The (11-20) surface of Mg2SSe (space group R-3m) (7.5 Å film) was studied in RPBE, where its specific surface energy equals 0.66 J/m2.
Within PBE, the (010) surface of ScVGe2Si2 (space group Amm2) (7.3 Å film) (remark: doubtful: it includes the strain energy of another functional's geometry) is found to have a specific surface energy of 1.40 J/m2.
The (110) surface of HfTiN2 (space group P4/mmm) (8.8 Å film) was studied in PBE, where its specific surface energy equals 1.38 J/m2.
Within PET-OMAD-S (machine-learned potential), the (1 1 0) facet of cubic SnKCsCl6 (space group F-43m, #216) (7.4 Å film) is found to have a specific surface energy of 0.06 J/m2.
The (100) surface of AgCuAl (space group I4mm) (14.2 Å film) was studied in r2SCAN, where its specific surface energy equals 1.46 J/m2.
The (10-10) facet of trigonal MoTiN2 (space group P-3m1, #164) (9.8 Å film) was studied in PET-MAD-S 1.6 (machine-learned potential), where its specific surface energy equals 1.92 J/m2.
The (010) surface of W3GeSi5 (space group Fmm2) (13.8 Å film) was studied in PBE, where its specific surface energy equals 2.32 J/m2.
Within PBE+D3, the (11-20) facet of rhombohedral BiNaS2 (space group R-3m, #166) (6.0 Å film) is found to have a specific surface energy of 0.88 J/m2.
Within PBE, the (1 0 0) facet of orthorhombic AlGa2Sb3 (space group Imm2, #44) (4.4 Å film) is found to have a specific surface energy of 0.39 J/m2.
Within PBEsol, the (1 1 0) facet of tetragonal AlV (space group P4/mmm, #123) (7.6 Å film) (remark: doubtful: it includes the strain energy of another functional's geometry) is found to have a specific surface energy of 2.02 J/m2.
Within PET-MAD-S 1.6 (machine-learned potential), the (1 0 0) facet of tetragonal In3P2As (space group I4/mmm, #139) (7.8 Å film) is found to have a specific surface energy of 0.63 J/m2.
The (11-20) surface of B2NP (space group R3m) (8.7 Å film) was studied in PBEsol (remark: doubtful: it includes the strain energy of another functional's geometry), where its specific surface energy equals 0.63 J/m2.
The (1 1 1) facet of fcc Ru (13.0 Å film) was studied in PET-OMAD-S (machine-learned potential), where its specific surface energy equals 2.47 J/m2.
Within PBE, the (11-20) facet of trigonal GaScN2 (space group P3m1, #156) (10.2 Å film) is found to have a specific surface energy of 1.26 J/m2.
Within LDA, the (10-11) surface of Ca2P (space group R-3m) (14.2 Å film) (remark: doubtful: it includes the strain energy of another functional's geometry) is found to have a specific surface energy of 0.61 J/m2.
The (1 1 0) facet of cubic TiRu2Nb (space group Fm-3m, #225) (4.4 Å film) was studied in r2SCAN (remark: doubtful: it includes the strain energy of another functional's geometry), where its specific surface energy equals 2.21 J/m2.